formula; symmetry; system; method; remark; result
reaction SnCl3(O2CH)(g) + e⁻ → SnCl2(O2CH)⁻(g, rearranged) + Cl(g); -; -; B2GP-PLYP-D3(BJ)//ωB97X-D3(BJ); not checked against measurements; thermochemical threshold energy at 0 K -0.60 eV
Si2Cl6 on the Si-terminated (111) surface of NiSi2; -; -; detailed balance with unit sticking on r2SCAN+rVV10//rev-vdW-DF2; the same calculation in rev-vdW-DF2 missed its lab check on binding energies; "log10 of the desorption rate constant in s⁻¹ (200 °C) 12.2; log10 of the desorption rate constant in s⁻¹ (300 °C) 13.0; log10 of the desorption rate constant in s⁻¹ (400 °C) 13.5"
the reaction WO(OH)* + H* → WO* + H2O* on W(110); -; -; harmonic transition-state theory on RPBE//rev-vdW-DF2; "the saddle is only one stage's, and another may be higher; DFT didn't follow the whole path"; "log10 of the forward rate constant in s⁻¹ (200 °C, per site at unit coverages) -12.2; log10 of the forward rate constant in s⁻¹ (300 °C, per site at unit coverages) -7.6; log10 of the forward rate constant in s⁻¹ (400 °C, per site at unit coverages) -4.3; log10 of the backward rate constant in s⁻¹ (300 °C, per site at unit coverages) 9.3"
silanol-terminated SiO2(101) in the α-cristobalite structure, αOH = 4.9 OH/nm² (single silanols only); -; reaction O-H* + VOCl3 → O-VOCl2* + HCl (first ligand exchange), in-plane supercell area 1.63 nm²; HSE06-D3(BJ)//r2SCAN+rVV10; not checked against measurements; "adsorption energy before reaction (negative if bound) -0.56 eV; reaction energy (from the separated reactants to the separated products) -0.18 eV; reaction energy (from the separated reactants to the separated products, at the best site found) -0.31 eV; reaction energy (from the separated reactants to the adsorbed products, before desorption) -0.66 eV; desorption energy of the gaseous product 0.48 eV"
the aqueous cleavage of the Ge-Si bond of Ge(SiH3)F2-SiH3 (a cluster model of SiGe) by HF2⁻; -; 3 further explicit waters, etchant at 1 mol/L, associative path; B3LYP-D4/C-PCM; "this method missed its lab check; B3LYP-D4 and ωB97M-V disagree, so the saddle may be misplaced; ωB97M-V's barriers for Ge and SiGe are far above those from measured etch rates"; Gibbs energy rise at 25 °C (between the two points that set ωB97M-V's barrier) 174.5 kJ/mol
single W adatom on the Al(111) surface; -; unreacted with the surface; PBEsol; the same calculation in r2SCAN+rVV10 missed its lab check; binding energy against the free atom (positive if bound) 4.66 eV
monoclinic InGaZnO4 (IGZO); P2/m, no. 10; interstitial nitrogen atom, Ga and Zn ordered in rows, charge 0, C1 but nearly Cs symmetry, local vibrational mode: the highest of 2, mainly a stretch of O-N; PBEsol at r2SCAN's lattice; its lab check passed, but had no case like this; harmonic wavenumber 1174 cm-1
tetragonal (P42/nmc) Hf0.5Zr0.5O2 with Ga on 18.8% of the cation sites and compensating vacancies on 4.69% of the O sites; -; stress-free, one quasi-random Hf13Zr13Ga6O61 cell; LDA; "the same calculation in r2SCAN+rVV10 missed its lab check; the tetragonal cell is distorted, and is tetragonal only on average"; energy relative to the polar Pca21 phase -62.3 meV per formula unit
hexagonal La2O3; P-3m1; vacancy of O next to interstitial H, charge -2, spin 3/2, on the O site with 4 La at a mean 2.39 Å, about C3v symmetry; r2SCAN on HSE06 geometries; the ground state is unsure; "net spin on all the H atoms 0.31 electrons; net spin on all the La atoms 1.76 electrons; net spin on all the O atoms 0.94 electrons"
gas-phase dissociative ionization e⁻ + TeH(NMe2) → Te(NMe2) + H⁺ + 2 e⁻; -; -; CCSD(T)//ωB97X-D3(BJ); not checked against measurements; thermochemical threshold energy at 0 K 16.15 eV
tetragonal CuAl2 (copper dialuminide); I4/mcm, no. 140; atomic site-swapping disorder, long-range order parameter S = 0.89, with 1 fully ordered and 0 fully disordered; r2SCAN on PBEsol geometries; -; "density of states at the Fermi level 0.31 states/(eV atom); energy above the perfect crystal 0.032 eV/atom"
monoclinic Al9Rh2; P21/c, no. 14; -; r2SCAN+rVV10//rev-vdW-DF2; -; energy of formation -0.51 eV per atom
MoF6 on B/Mo(110) at an B precoverage of 23.2 atoms/nm²; -; slab cell with a surface area of 1.12 nm²; rev-vdW-DF2; this method missed its lab check on clean surfaces; adsorption energy (negative if bound) -0.39 eV
bare MgO(100) surface; -; reaction Mg* + BF3(g) → [1 B in Mg's place, with 1 F adsorbed]* + MgF2(g) at a top Mg atom (originally bonded to 5 O), 1.41 nm² slab cell; HSE06-D3(BJ)//r2SCAN+rVV10; not checked against measurements; reaction energy of the conversion 3.32 eV
CNH* dissociation into NH* and C* on the Al-terminated γ-TiAl(110) surface; -; -; RPBE//rev-vdW-DF2; not checked against measurements; reaction energy (each species adsorbed separately) -0.82 eV
gaseous Hf(NMe2)2(OH)2⁺; -; doublet, cation of: bis(dimethylamido)dihydroxohafnium; ωB97X-D3(BJ); -; "shortest Hf-N distance (center to ligand) 2.013 Å; longest Hf-N distance (center to ligand) 2.176 Å; Hf-O distance (center to ligand) 1.915 Å; N-Hf-N angle 91 degrees; smallest N-Hf-O angle 106 degrees; largest N-Hf-O angle 111 degrees"
orthorhombic NiSi (nickel monosilicide); Pnma, no. 62; freestanding 1.19-nm-diameter nanowire oriented along the [100] direction, 48 atoms per unit cell, composition Ni24Si24, T = 300 K, transport along the wire axis; PBEsol on rescaled r2SCAN geometries; not checked against measurements; "ballistic conductance (Fermi level shifted by -0.2 eV) 4.23 G₀; ballistic conductance (Fermi level shifted by -0.1 eV) 4.73 G₀; ballistic conductance (Fermi level shifted by +0.1 eV) 4.13 G₀; ballistic conductance (Fermi level shifted by +0.2 eV) 5.17 G₀"
zincblende AlN with 8.33% of the cations replaced by Zn and 8.33% of the anions by O; -; fully relaxed, single Al44Zn4N44O4 SQS; r2SCAN+rVV10; not checked against measurements; lattice constant a 4.377 Å
Co native oxide surface model: wurtzite CoO(0001), 5.7 OH/nm², all bridging; -; "reaction C2H3O2* + H2 → AcOH + H* at a full inhibitor layer of acetic acid (bound by AcOH + OH* → C2H3O2* + H2O; 5.7 per nm²), in-plane cell area 1.40 nm²"; rev-vdW-DF2//r2SCAN+rVV10; "r2SCAN+rVV10 missed its lab check on layers' densities and losses; this method nearly closes the oxide's gap"; "reaction energy (from the separated reactants to the adsorbed products) 0.50 eV; reaction energy (from the separated reactants to the separated products) 1.48 eV; desorption energy of the gaseous product 0.98 eV"
chlorine-on-oxygen substitutional defect in amorphous indium-gallium-zinc oxide (In:Ga:Zn molar ratio of 1:1:4); -; 4-fold O site, pre-defect distances 1.97/1.97 Å to Zn and 2.08/2.48 Å to In; r2SCAN; "a learned potential made the glass; not checked against measurements; one site in one model; in a larger cell the conduction band may take its electrons; includes a lasting rearrangement of the glass"; transition level below conduction band (+1/-1) -1.32 eV
reaction Co(tmeda)Cl2(g) + Si3H8(g) → CoSi2(s) + tmeda(g) + SiCl2(g) + 4 H2(g); -; tmeda: tetramethylethylenediamine; ωB97M-V with measured sublimation enthalpies and rev-vdW-DF2's formation energy of the solid; this method missed its lab check; reaction enthalpy at 298 K -0.85 eV
a-Al2O3 (7.2 OH/nm²); -; "surface O atom (bonded to H and 2 Al; donating an H bond to O; 2.5 Å below the adsorbate-free surface's top heavy atom) beside intact adsorbed SiF4, surface coverage 0.90 nm⁻²"; r2SCAN ΔSCF on r2SCAN+rVV10 geometries; "its lab check passed, but had no case like this; one small patch, and a learned potential made the glass; the surface is metastable, as it has a lower form; a bond of the surface opens"; "core-level O 1s binding energy (from the vacuum level of the adsorbate-free surface, calibrated to one measured line) 538.20 eV; core-level O 1s binding-energy shift (relative to the substrate's own line) 2.17 eV; initial-state part of the O 1s shift (relative to the substrate's own line) 1.53 eV; final-state (screening) part of the O 1s shift (relative to the substrate's own line) 0.64 eV"
gaseous SnClI3; -; name: chlorotriiodotin; B2GP-PLYP-D3(BJ)//ωB97X-D3(BJ); not checked against measurements; "vertical ionization energy 9.75 eV; adiabatic ionization energy 9.31 eV; adiabatic electron affinity 2.74 eV"
monoclinic Al7ScN8; Cm, no. 8; aluminum-site beryllium, ordered compound, not a random alloy, Wyckoff site 2a, 4 × N at d_avg = 1.91 Å; DD-RSH-CAM; "the carriers may be the host's own; a charge may not be stable; this method missed its lab check"; highest stable charge 1 e